Task: estimate the MN15-L result for Na₂O (sodium oxide) (P4₂/mnm) (remark: doubtful).
Answer: orientationally averaged effective hole mass (harmonic average) 2.047 m0

Task: estimate the r2SCAN+D4 result for CH₆F₆N₃As (R3̄m) (remark: doubtful).
Answer: orientationally averaged effective hole mass (harmonic average) 6.381 m0

Q: What does r2SCAN+D3(BJ) give for Cu2ZnCdGa2S6 (P1) (+2.4% biaxial strain in the (001) plane)?
A: The orientationally averaged effective hole mass (harmonic average) is 0.498 m0, the strain energy is 10.76 meV/atom and the avg. in-plane stress (+ = tension) is 3.581 GPa.

Task: estimate the DFT (r2SCAN) result for ordered ZnS₀.₇₅Te₀.₂₅ (Pm).
Answer: orientationally averaged effective hole mass (harmonic average) 0.353 m0, shear modulus (VRH average) 31.50 GPa, E_VRH 81.87 GPa, polycrystalline Poisson's ratio ν (Hill average) 0.300 and longitudinal wave velocity of the polycrystalline aggregate 4.866 km/s

Q: What does revTPSS give for a free-standing 2D crystal of MoWS₃Se (-2% in-plane uniaxial strain perpendicular to the shortest lattice vector)?
A: The orientationally averaged effective hole mass (harmonic average) is 0.507 m0.

Task: estimate the HSE06+D3(BJ) result for C₆Al₂Cl₁₀N₂S₄ (P1̄) (at 2 gigapascals) (remark: doubtful).
Answer: orientationally averaged effective hole mass (harmonic average) 4.072 m0

Q: What does rVV10 give for C12H4N2Se2 (P-1) (remark: doubtful)?
A: The orientationally averaged effective hole mass (harmonic average) is 3.069 m0.

Q: What does optB88-vdW give for Ca3MgO12 (C2)?
A: The orientationally averaged effective hole mass (harmonic average) is 2.333 m0.

Q: What does DFT (r2SCAN) give for Sn2Pb3Se3Te2 (R-3m) (remark: doubtful: the gap is so narrow that the bands may be inverted)?
A: The orientationally averaged effective hole mass (harmonic average) is 0.089 m0.

Q: What does DFT-PBEsol give for AgYTe₂ (silver yttrium telluride) (I4̄2d) (remark: doubtful)?
A: The orientationally averaged effective hole mass (harmonic average) is 1.233 m0.

Q: What does r2SCAN+D3(BJ)-ATM give for C₄H₂N₄S₄ (C2/c) (at 3 gigapascals) (remark: doubtful)?
A: The orientationally averaged effective hole mass (harmonic average) is 2.424 m0.

Q: What does DFT-PBEsol give for Cs2SeI6 (Fm-3m) (remark: doubtful)?
A: The orientationally averaged effective hole mass (harmonic average) is 0.716 m0.

Q: What does hybrid DFT (HSE06) give for Ga₂Te₅ (gallium telluride) (I4/m) (applied [001]–[100] shear of +1.12%) (remark: doubtful)?
A: The orientationally averaged effective hole mass (harmonic average) is 0.457 m0.

Q: What does WC give for Al₈GaInAs₄P₆ (Pm) (-1.5% (001) biaxial strain)?
A: The orientationally averaged effective hole mass (harmonic average) is 0.289 m0.

Task: estimate the DFT (r2SCAN) result for CdAg₂SiS₂Se₂ (C2) (under biaxial strain of +1.6% in the (001) plane, other dimensions fixed).
Answer: orientationally averaged effective hole mass (harmonic average) 1.069 m0, median of the energy distribution of optical transitions 5.366 eV, strain energy 4.230 meV/atom and avg. in-plane stress (+ = tension) 1.844 GPa

Q: What does rev-vdW-DF2 give for SnGeO3 (P21/c)?
A: The orientationally averaged effective hole mass (harmonic average) is 1.456 m0.

Task: estimate the DFT-PBEsol result for γ-TeO₂ (P2₁2₁2₁).
Answer: orientationally averaged effective hole mass (harmonic average) 3.050 m0

Task: estimate the DFT-PBEsol result for Lu₄ZrSn₃O₁₄ (lutetium zirconium tin oxide) (R3̄m) (remark: doubtful).
Answer: orientationally averaged effective hole mass (harmonic average) 1.127 m0

Task: estimate the PBEsol+D3 result for NaClF₆ (R3̄).
Answer: orientationally averaged effective hole mass (harmonic average) 2.203 m0

Task: estimate the DFT (r2SCAN) result for GaInPAs (Pmm2) (under biaxial strain of +1.6% in the (001) plane, other dimensions fixed).
Answer: orientationally averaged effective hole mass (harmonic average) 0.112 m0, strain energy 5.611 meV/atom and avg. in-plane stress (+ = tension) 2.326 GPa

Q: What does HSE06+D3(BJ) give for C₄H₂₀Cl₆Ir₂O₆ (P1̄) (remark: doubtful)?
A: The orientationally averaged effective hole mass (harmonic average) is 7.704 m0.

Q: What does DFT-PBEsol give for RbSeO₄F (P1̄) (same cell size and shape as RbSO₄F) (remark: doubtful)?
A: The orientationally averaged effective hole mass (harmonic average) is 5.613 m0.

Q: What does DFT (r2SCAN) give for TaNb2VO10 (Cm) (at 2 GPa)?
A: The orientationally averaged effective hole mass (harmonic average) is 2.273 m0.

Task: estimate the rev-vdW-DF2 result for ZnSe (zinc selenide) (R3̄m).
Answer: orientationally averaged effective hole mass (harmonic average) 0.530 m0
When ZnSe (F-43m) is measured, the hole mass is 0.6 m_e (density-of-states).